With optB88-vdW//rev-vdW-DF2, we obtain for the elementary step AlH(CH$_3$)$_2$* → AlH(CH$_3$)* + CH$_3$* over the Al termination of Al$_3$Ta(110) covered by an additional 17.2 Al atoms per nm² (periodic surface cell of 1.4 square nanometres) (remark: this method puts whole depositions too far uphill; the surface itself rearranges) a ΔE$_r$ (each adsorbed species calculated separately) of 0.21 eV.
Calculations on cyclo[C(CHCH)CCCHCH]* to CHCHCCHCHCC* over Al-terminated NiAl(100) with rev-vdW-DF2 (remark: not checked against measurements) yield a ΔE$_r$ (each adsorbed species calculated separately) of 0.37 eV.
Calculations on the reaction Al(CH3CH(CH2)CH3)2(iPr-amd)* → Al(CH3CH(CH2)CH3)2* + iPr-amd* on Al/Cu-terminated η2-CuAl(001) (axes b < c < a) (iPr-amd: N,N'-diisopropylacetamidinate) with r2SCAN+rVV10//rev-vdW-DF2 (remark: this method puts whole depositions too far uphill) yield a ΔE$_r$ (each adsorbed species calculated separately) of -0.65 eV.
Calculations on the reaction Se-Se + HCl → Se-Cl + H-Se of one molecule with one Se-Se bond in amorphous phase of GeSe$_2$ (at one 2.4 Å bond picked for a low transition state, with the attacked Se bonded to 1 Ge and 1 Se, and the leaving Se to 1 Ge and 1 Se at an angle of 94° to the bond) with r2SCAN on r2SCAN+rVV10 geometries (remark: the same calculation in r2SCAN+rVV10 missed its lab check on reaction energies; a learned potential made the glass) yield an energy of the product minus that of the free molecule plus the empty glass of 0.99 eV.
Calculations on the etch step *ZnCl + HCl(g) → *ZnCl-Cl + H (on 1 O), where Cl is shared with Zn (HCl splitting its H-Cl bond; once the site has reacted with 1 HCl) on clean (10-10) face of ZnO in the wurtzite structure (lateral cell size: 1.34 nm²) with r2SCAN+rVV10 (remark: not checked against measurements) yield a product energy minus the sum of the isolated reactant energies of -2.04 eV.
With RPBE//rev-vdW-DF2, we obtain for the reaction CCCHCHCC* → CCHCHCC* + C* on Rh(100) (remark: not checked against measurements) a ΔE$_r$ (each adsorbed species calculated separately) of -0.21 eV.
With rev-vdW-DF2 on r2SCAN+rVV10 geometries, we obtain for the reaction La-O + HCl → La-Cl + H-O of one molecule with one La-O bond in amorphous phase of La$_2$Si$_2$O$_7$ (at one representative 2.46 Å La–O bond, attacked La coordinated by 6 O, leaving O by 1 Si and 2 La at 120° and 132° to that bond) (remark: the same calculation in r2SCAN+rVV10 missed its lab check on reaction energies; a learned potential made the glass; other bonds change too; the search is unsure in glasses with a metal; the molecule falls apart with no barrier) an energy of the product minus that of the free molecule plus the empty glass of 0.05 eV.
With RPBE//rev-vdW-DF2, we obtain for the reaction IrF2* + H* → IrF* + HF* on Ir(100) (remark: this method puts whole depositions too far uphill) a ΔE$_r$ (each adsorbed species calculated separately) of -0.40 eV.